DFT results

Pt2Hg2O7 (Fd-3m), +1% uniaxial strain along [001]
functional: PET-OMAD-S (machine-learned potential)
atomic volume: 11.9 Å^3/atom

Pb2AlNbO6 (P4/mmm)
functional: DFT-PBE
atomic volume: 12.5 Å^3/atom

HfSe3SnTe (Cm, #8), +3% biaxial strain in the (100) plane
functional: PBE+D3(BJ)
atomic volume: 27.4 Å^3/atom

Pb2SSe2Sn (Immm, #71)
functional: PET-OMat-S (machine-learned potential)
atomic volume: 28.4 Å^3/atom